Calculated properties

r²SCAN gives Ru at the Σ3 (111)[1-10] symmetric tilt grain boundary in bcc Mo (substituting on the most open Mo site, one solute atom per 0.69 nm²) (remark: this method missed its lab check) a segregation energy from a substitutional site in bulk Mo (negative if bound) of -0.81 eV.